Calculations on LaMnO4 (No. 14) with HSE yield a max. abs. magnetic moment per Mn atom (within atomic spheres) of 1.57 μ_B.
With r²SCAN, we obtain for Ba2MoO5 (No. 107) a mean atomic volume of 18.4 Å³ per atom.
Calculations on Ag3Co2Br8 (C2/m) with r2SCAN+U+rVV10 yield a mean atomic volume of 26.6 Å³ per atom.
Calculations on Ge4La3Pd2Pt2 (No. 71) with r²SCAN yield a mean atoms-in-molecules (AIM) basin volume for La of 22.0 Å^3, a mean atoms-in-molecules (AIM) basin volume for Pd of 23.8 Å^3, a mean atoms-in-molecules (AIM) basin volume for Pt of 21.5 Å^3 and a mean atoms-in-molecules (AIM) basin volume for Ge of 19.7 Å^3.